Simulation summary

According to r²SCAN+SOC, the (100) Al3ZnBa surface in I-4m2 (slab thickness = 8.9 Å) has a work function φ of 3.50 eV.